Simulation summary

Crystal & Case & Functional & Remark & Energy relative to the polar Pca21 film [meV per formula unit] \\
\hline
O-deficient antipolar orthorhombic (Pbca) HfO2 with 3.12% of the O sites vacant, uncompensated & pseudomorphic to the polar phase's (111) plane biaxially strained by +2%, adopting its own minimum-energy orientation, Hf32O62 cell & HSE06 on r²SCAN+rVV10 geometries & not checked against measurements & -4.9 \\
non-ferroelectric orthorhombic Hf0.5Zr0.5O2 with Pbcn symmetry & on a (011) polar-phase template at +2% epitaxial strain, in its own energetically favored orientation, one Hf16Zr16O64 quasirandom configuration & GGA-PBEsol & not checked against measurements & 103.3 \\